| crystal | symmetry | system | method | remark | theoretical cohesive strength for rigid-block separation [GPa] | separation δ at maximum traction [Å] |
|---|---|---|---|---|---|---|
| AlSb | F-43m | cleavage on the (100) plane, cut between atomic planes 1.54 Å apart, with Al outermost on one side and Sb on the other | r²SCAN | not checked against measurements | 20.7 | 0.8 |